| Formula | Symmetry | System | Functional | Remark | Result |
|---|---|---|---|---|---|
| Ti2BiAs | R-3m | - | hybrid DFT (HSE06) | - | theoretical E_g 0.00 eV |
| TaVGe | Imma | -0.8% uniaxial strain along [100] | DFT (r2SCAN) | - | theoretical E_g 0.00 eV |
| Ag3AsS4 | Pmn21 | - | MS-B86bl | doubtful | hole effective mass (harmonic mean over directions) 0.633 m0 |
| MgAgScSe3 | Cm | on the lattice of MgAgGaSe3 | DFT-PBEsol | - | theoretical E_g 1.56 eV |